First-principles data

1. interstitial F in a non-crystalline In-Ga-Zn mixed oxide (In:Ga:Zn = 1:1:4 by moles of metal), site average: HSE06 + transition-state theory with r²SCAN prefactors (remark: a learned potential made the glass; not checked against measurements; a lower hop is often missed; one hop doesn't show how mobile it is) log10 of the F hopping rate in s⁻¹ over the lowest barrier, charge state -1, at 100 °C 1.8, log10 of the F hopping rate in s⁻¹ over the lowest barrier, charge state -1, at 250 °C 4.9, log10 of the F hopping rate in s⁻¹ over the lowest barrier, charge state -1, at 400 °C 6.6